First-principles data

amorphous In-Ga-Zn-O (In:Ga:Zn = 3:2:1), O atom (of a hydroxyl; neighbours Ga at 1.93 Å (which has 4 O), In at 2.33 Å (6 O), In at 2.60 Å (6 O); H at 0.973 Å; 0.97 Å from the defect) at interstitial H (charge +1; as a hydroxyl; nearest metals Ga at 2.4 Å, Zn at 2.7 Å, In at 2.7 Å, Ga at 2.8 Å and In at 3.2 Å), 1 eV broadening, energy scale calibrated to ZnO's measured peak / LAK with a full core hole on r²SCAN geometries (remark: such values missed their lab check; a learned potential made the glass) / leading-edge position of the O K-edge XAS at σ_abs = 0.25 Mb: 533.82 eV / center of gravity of the O K-edge absorption from 528 to 548 eV: 538.96 eV / oxygen K-edge absorption peak energy (1st of 4 peaks): 535.6 eV / O K-edge absorption peak energy (2nd of 4 peaks): 537.9 eV / energy position of peak 3 of 4 in the O K-edge absorption spectrum: 544.1 eV / O K-edge XANES peak energy (peak 4 of 4): 546.3 eV
amorphous In-Ga-Zn-O (In:Ga:Zn = 2:3:1), O atom (neighbours Ga at 1.93 Å (which has 4 O), In at 2.22 Å (6 O), Zn at 2.22 Å (4 O), In at 2.34 Å (6 O); 3.91 Å from the defect) at an O vacancy (charge +2; the missing O was bonded to 1 In and 2 Ga; nearest metals In at 1.9 Å, Ga at 2.5 Å, Ga at 2.6 Å, Ga at 3.0 Å and Ga at 3.3 Å), 1 eV broadening, energy scale calibrated to ZnO's measured peak / r²SCAN with a full core hole (remark: such values missed their lab check; a learned potential made the glass) / leading-edge position of the O K-edge XAS at σ_abs = 0.25 Mb: 532.08 eV / center of gravity of the O K-edge absorption from 528 to 548 eV: 537.75 eV / E_peak of the O K-edge absorption (single peak): 533.4 eV
amorphous Ga-Zn oxide (Ga:Zn = 1:1), O atom (neighbours Ga at 1.83 Å (which has 4 O), Ga at 1.90 Å (4 O), Zn at 1.98 Å (4 O); 3.75 Å from the defect) at an O vacancy (charge 0; the missing O was bonded to 2 Ga and 2 Zn; nearest metals Ga at 1.2 Å, Ga at 1.6 Å, Zn at 2.4 Å, Zn at 2.4 Å and Zn at 3.4 Å), 1 eV broadening, energy scale calibrated to ZnO's measured peak / r²SCAN with half a core hole (remark: such values missed their lab check; a learned potential made the glass) / leading-edge position of the O K-edge XAS at σ_abs = 0.25 Mb: 532.05 eV / center of gravity of the O K-edge absorption from 528 to 548 eV: 539.26 eV / oxygen K-edge absorption peak energy (1st of 4 peaks): 536.3 eV / O K-edge absorption peak energy (2nd of 4 peaks): 538.3 eV / energy position of peak 3 of 4 in the O K-edge absorption spectrum: 542.8 eV / O K-edge XANES peak energy (peak 4 of 4): 545.8 eV
low-density amorphous structure of InGaZnO4 at 5.53 grams per cubic centimetre, O atom (of those within 4 Å) whose 1s level changes most at an O vacancy (charge 0) / r²SCAN with a full core hole (remark: such values missed their lab check; a learned potential made the glass; some sites may ionize in a larger cell; some sites include a lasting rearrangement of the glass) / ⟨E_onset⟩ of the O K edge (mean of 32 sites, σ_abs = 0.25 Mb, broadening 1 eV, aligned to exp. ZnO peak): 531.89 eV / lower end of the range of oxygen K-edge onsets across 32 sites (defined at 0.25 Mb, 1 eV spectral broadening, energy axis calibrated with the measured ZnO peak): 530.92 eV / maximum O K-edge absorption onset over 32 sites (cross-section threshold 0.25 Mb, 1 eV broadening, calibrated to the measured ZnO peak): 532.77 eV / 1σ width of the distribution of O K-edge absorption onset energies over 32 sites: 0.50 eV / mean O K-edge onset energy of the 5 sites coordinated by 2 Ga and 1 Zn (at a cross section of 0.25 Mb, 1 eV broadening, aligned to the experimental ZnO peak): 532.36 eV / mean O K-edge onset energy of the 5 sites coordinated by 2 In and 1 Ga (at a cross section of 0.25 Mb, 1 eV broadening, aligned to the experimental ZnO peak): 531.51 eV